{"compound": "TiPtSi2 (titanium platinum silicide)", "space_group": "Pmc2_1", "system": "(0 1 0) facet, thickness t = 13.3 Å", "method": "optB86b-vdW", "density of states N(E) averaged over approximately E_F ± 0.2 eV [states/eV per atom]": 0.516}